DFT results

Compound & Symmetry & Case & Functional & Remark & Result \\
\hline
ThRu$_3$Si$_2$ & P6/mmm & - & DFT (PBEsol) & - & lowest optical phonon at the zone centre (negative if imaginary) -52.38 cm⁻¹ \\
TaNbSe$_5$ & Amm2 & - & PET-OMat-S (machine-learned potential) & - & lowest optical phonon at the zone centre (negative if imaginary) -92.25 cm⁻¹ \\
YAlO$_3$ & I4/mcm & - & SevenNet-l3i5 (machine-learned potential) & - & lowest optical phonon at the zone centre (negative if imaginary) -171.2 cm⁻¹ \\
PdAl2 & Fm-3m & - & DFT (PBE) & - & lowest optical phonon at the zone centre (negative if imaginary) 231.6 cm⁻¹ \\
AgCu$_2$In & P3m1 & - & PET-MAD-S 1.6 (machine-learned potential) & - & lowest optical phonon at the zone centre (negative if imaginary) 12.64 cm⁻¹ \\
BN & - & nanosheet, in-plane strain: +0.75%, biaxial & DFT (PBEsol) & - & lowest optical phonon at the zone centre (negative if imaginary) 802.7 cm⁻¹ \\
BaHgSe$_2$ & R-3m & - & r2SCAN meta-GGA & - & lowest optical phonon at the zone centre (negative if imaginary) 51.40 cm⁻¹ \\
Mg2PBr & R3m & - & PET-OMat-S+D3(BJ) (machine-learned potential) & - & lowest optical phonon at the zone centre (negative if imaginary) 47.08 cm⁻¹ \\
Ti$_3$IrSi$_4$ & Pm & - & MACE-MPA-0 (machine-learned potential) & - & lowest optical phonon at the zone centre (negative if imaginary) 73.34 cm⁻¹ \\
TiRuIrAl & P4mm & +3.6% biaxial strain parallel to (110), zero out-of-plane strain & DFT (PBEsol) & - & lowest optical phonon at the zone centre (negative if imaginary) 117.2 cm⁻¹ \\
CoNi$_4$Si$_{10}$ & Immm & - & PET-OMat-S (machine-learned potential) & - & lowest optical phonon at the zone centre (negative if imaginary) 87.00 cm⁻¹ \\
LiAlW$_2$O$_8$ & P2 & - & DFT (PBE) & - & lowest optical phonon at the zone centre (negative if imaginary) 96.65 cm⁻¹ \\
SnSi$_2$Ge$_3$ & Imm2 & -3% [010] uniaxial strain, lateral dimensions fixed & GFN1-xTB (tight binding) & - & lowest optical phonon at the zone centre (negative if imaginary) 45.17 cm⁻¹ \\
CuAl2 & I4/mmm & - & DFT (PBE) & - & lowest optical phonon at the zone centre (negative if imaginary) 161.2 cm⁻¹ \\
Cs$_2$AgGaCl$_6$ & P-3m1 & uniaxially strained by +0.8% along [0001] & SevenNet-l3i5+D3(BJ) (machine-learned potential) & - & lowest optical phonon at the zone centre (negative if imaginary) 31.77 cm⁻¹ \\
InAsAl$_2$N$_4$ & P-42m & - & SevenNet-0 (machine-learned potential) & - & lowest optical phonon at the zone centre (negative if imaginary) 116.6 cm⁻¹ \\
InGaO$_3$ & Cm & - & r2SCAN meta-GGA & - & lowest optical phonon at the zone centre (negative if imaginary) 38.45 cm⁻¹ \\
Ga$_8$TeSe$_7$ & P3m1 & - & PET-OMat-S+D3(BJ) (machine-learned potential) & - & lowest optical phonon at the zone centre (negative if imaginary) 12.24 cm⁻¹ \\
Al$_6$P$_4$SbAs & Cm & - & GFN1-xTB (tight binding) & - & lowest optical phonon at the zone centre (negative if imaginary) 60.66 cm⁻¹ \\
BeMg$_3$Hg$_3$S$_7$ & R3m & - & PET-OMat-S (machine-learned potential) & - & lowest optical phonon at the zone centre (negative if imaginary) 18.70 cm⁻¹ \\
NiAuSn$_8$ & C222 & - & MACE-MPA-0 (machine-learned potential) & - & lowest optical phonon at the zone centre (negative if imaginary) 34.12 cm⁻¹ \\
wurtzite ZnO & - & +2.4% [0001] uniaxial strain, lateral dimensions fixed & DFT-LDA & - & lowest optical phonon at the zone centre (negative if imaginary) 91.82 cm⁻¹ \\
MgCuO2 (magnesium copper oxide) & R-3m, no. 166 & - & DFT (PBE) & - & lowest optical phonon at the zone centre (negative if imaginary) 184.8 cm⁻¹ \\
Pb2HfZrO6 & P4/mmm & at 5 GPa & SevenNet-0 (machine-learned potential) & - & lowest optical phonon at the zone centre (negative if imaginary) -131.0 cm⁻¹ \\
ScNbN$_2$Cl$_2$ & P-6m2 & - & rev-vdW-DF2 & - & lowest optical phonon at the zone centre (negative if imaginary) 60.02 cm⁻¹ \\
CaB$_6$ & Pm-3m & same cell size and shape as LaB$_6$ & r2SCAN meta-GGA & doubtful: differences from other cells or methods may come from unequal k-meshes, smearings or other settings & lowest optical phonon at the zone centre (negative if imaginary) 128.3 cm⁻¹ \\
Ti$_2$SiGe & P-6m2 & biaxially strained by -2.4% in the (0001) plane & DFT (PBEsol) & - & lowest optical phonon at the zone centre (negative if imaginary) 170.8 cm⁻¹ \\
ScRh$_3$Co$_3$P$_4$ & Pm & - & PET-OMat-S (machine-learned potential) & - & lowest optical phonon at the zone centre (negative if imaginary) 57.31 cm⁻¹ \\
monoclinic NiTi & - & biaxially strained by -3% in the (010) plane & DFT (PBE) & - & lowest optical phonon at the zone centre (negative if imaginary) 155.1 cm⁻¹ \\
AgGaO2 & P63/mmc & on the lattice of AgAlO2 & DFT (PBEsol) & - & lowest optical phonon at the zone centre (negative if imaginary) 14.42 cm⁻¹; mean electronic relative permittivity 6.370; long-wavelength refractive index (mean over directions) 2.524; birefringence (extraordinary less ordinary index) -0.242 \\
Li2O & Fm-3m & -1% biaxial strain in the (111) plane & DFT (PBE) & - & lowest optical phonon at the zone centre (negative if imaginary) 419.5 cm⁻¹ \\
Ti$_3$W$_3$Al$_2$C$_4$ & P-3m1 & - & DFT (PBE) & - & lowest optical phonon at the zone centre (negative if imaginary) 56.47 cm⁻¹ \\